Cr(CO)$_{6}$ adsorbed on hydroxylated m-ZrO$_{2}$(-111), 4.5 bridging OH nm⁻², molecular adsorption, coverage 0.75 nm⁻² / r2SCAN+rVV10 / length of the shortest adsorbate-to-surface O-Zr bond 2.62 Å / largest adsorption-induced change in Cr-C bond length -0.025 Å